formula  system  theory  remark  result
hydroxylated (1̄11) surface of monoclinic HfO₂ with 2.3 terminal and 2.3 bridging OH groups per nm²  C atom (bonded to 3 H and C; 1.9 Å above the adsorbate-free surface's top heavy atom; one of 7 alike) of intact adsorbed Hf(NEt2)4, θ = 0.57 nm⁻²  r2SCAN+rVV10  at best metastable, as a reacted form is lower  bonded C–H distance 1.09 Å; d(C–C) 1.53 Å
α-cristobalite SiO₂(101) with 4.9 single Si-OH groups per nm²  reaction O-H* + SiMe3(OMe) + NH3 → O-SiMe3* + MeOH + NH3 (first ligand exchange), in-plane supercell area 1.63 nm²  RPBE//r2SCAN+rVV10  r2SCAN+rVV10 missed its lab check on barriers; a higher saddle may lie on the way; a lower path may exist; the saddle covers only a later part of the step; the saddle covers only part of the step  Ea,rev (from adsorbed products) 1.29 eV